Simulation summary

PBEsol+SOC run on scheelite CaWO4, substitutional Rh on the W site, with 25% rhodium finished: net spin moment of the cell = 1.002 μB, largest spin moment on one atom = 0.396 μB, largest orbital moment on one atom, in size = 0.045 μB
r²SCAN run on CdZnIn4O8 [R3m], neutral Zn vacancy, 56-atom cell finished: net spin moment of the cell = 2 μB, largest spin moment on one atom = 0.141 μB
LDA run on MnSbS2Cl [Pnma], substitutional Te on the S site (5-fold site), substituted fraction x = 1/16 (remark: not the ground state) finished: net spin moment of the cell = 40 μB, largest spin moment on one atom = 4.718 μB
TM run on SnP2O6F2 [P-3], substitutional Si on the P site, substituted fraction x = 1/6 finished: net spin moment of the cell = 1 μB, largest spin moment on one atom = 0.247 μB
r²SCAN+D4 run on In7GaP4As4 [Pmm2], neutral P interstitial, 32-atom cell finished: net spin moment of the cell = 1 μB, largest spin moment on one atom = 0.181 μB
r²SCAN run on ordered Ba0.5Sr0.5SO4 [P-3m1], substitutional La on the Sr site, with 25% lanthanum finished: net spin moment of the cell = 1 μB, largest spin moment on one atom = 0.204 μB
r²SCAN+rVV10 run on ScPS4, Sn substituting for Sc in a sheet, 1 in 6 finished: net spin moment of the cell = 1 μB, largest spin moment on one atom = 0.214 μB
r²SCAN run on Cs2GeSe3 [C2/m], As substituting for Se (site 1 of 3), 1 in 18 finished: net spin moment of the cell = 1 μB, largest spin moment on one atom = 0.416 μB
r²SCAN run on CuSiO3 [Pmma], Fe substituting for Si, 1 in 6 (remark: not the ground state) finished: net spin moment of the cell = 10 μB, largest spin moment on one atom = 3.803 μB
AM05 run on delafossite CuInO2, substitutional Ti on the Cu site, substituted fraction x = 1/7 (remark: doubtful: the moment doesn't fit the electron count, so bands are partly filled on this k-mesh) finished: net spin moment of the cell = 1.889 μB, largest spin moment on one atom = 1.489 μB
HSE run on La3Cu2BiO8 [P4mm], substitutional Au on the Cu site (site 1 of 2), substituted fraction x = 1/4 finished: net spin moment of the cell = 0.000 μB, largest spin moment on one atom = 0.556 μB
r²SCAN+rVV10 run on ordered PbHf0.5Ti0.5O3 [P-1], substitutional N on the O site (site 6 of 6), substituted fraction x = 1/24 finished: net spin moment of the cell = 1 μB, largest spin moment on one atom = 0.678 μB